C8H3Br2NO2 (space group P-1) by r²SCAN+rVV10 → calculated direct gap Eg^dir 2.58 eV
C₈H₁₆N₂O₁₂Se₂V₂ (space group P1̄) by r²SCAN+rVV10 → electron effective mass me* along the c direction 28 m_e
Li2InVF6 (space group P1) by HSE06 → calculated direct gap Eg^dir 3.34 eV
Rb2NaCaCl5 (space group Cmcm) by r²SCAN+rVV10 shifted to the HSE06 gap → index of refraction for a-polarized light (589 nm) 1.65, index of refraction for b-polarized light (589 nm) 1.64, refractive index along the c axis at 589 nm 1.63